Calculated properties

## Na3Cl2Br (space group P-6m2, hexagonal), +1.5% equibiaxial strain in (0001)
PBEsol results
low-frequency dielectric constant: 7.0

## HgZnS2 (space group Cm, monoclinic)
PBE results
direction-averaged hole mass mh (harmonic mean): 0.207 m₀

## FeB-type TiSi (space group Pnma, orthorhombic), ε_[010] = +1.6%, uniaxial
PBEsol results
volume: 14.6 Å³ per atom

## SnGeSi (space group C2/m, monoclinic), +1% biaxial strain in (001), no Poisson relaxation
PBEsol+SOC results
density of states N(E) averaged over approximately EF ± 0.2 eV: 0.087 states/eV per atom

## WMo3O12 (space group Pm, monoclinic), ε_[100] = -0.75%, uniaxial
rVV10 results
maximum first-shell Mo–neighbour separation r_max: 2.135 Å
average lateral strain: 0.242 %

## Li2PtPdZn4 (space group R-3m, rhombohedral), ε_[11-20] = -3%, uniaxial
LDA results
calculated energy band gap: 0.00 eV

## HfZr2Ti2N5 (space group R3m, rhombohedral)
LAK results
density of states N(E) averaged over approximately EF ± 0.2 eV: 0.358 states/eV per atom

## wurtzite CuCl (space group P63mc, hexagonal), +0.5% equibiaxial strain in (0001)
PW91 results
ΔE vs. the undeformed cell: 0.177 meV/atom
average in-plane stress (tensile positive): 0.282 GPa

## ScInN2 (space group R-3m, rhombohedral), -2.4% equibiaxial strain in (0001)
PBEsol results
(0001) out-of-plane strain: 1.386 %

## CdZn4S5 (space group R3m, rhombohedral)
PBEsol results
cell parameter a: 3.837 Å
cell length c: 47.54 Å
volumetric mass density: 4.391 g/cm^3
nearest-neighbor distance averaged over all atoms: 2.334 Å

## InGaPAs (space group R3m, rhombohedral), +2.4% biaxial strain in (0001), no Poisson relaxation
LDA results
remark: without LO-TO splitting
top zone-centre optical mode: 310 cm-1

## TlAsSi2N4 (space group I-4, tetragonal), under an applied pressure of 4 GPa
PBEsol results
density of states N(E) averaged over approximately EF ± 0.2 eV: 0.442 states/eV per atom